Computed values

Within r2SCAN meta-GGA, a missing Si atom near the interface of SiO$_{2}$ with Si(001) (model 3) (z = 3.4 Å into Si, with z = 0 at interface 1) (remark: one site in one model; a nearby site is lower; a lower state of another sort isn't counted; includes a wider rearrangement of the stack; the same calculation in HSE06 missed its lab check) is found to have a trap energy E$_{T}$ − E$_{V}$ for the 0/-1 transition, referenced to the Si valence band of 0.60 eV.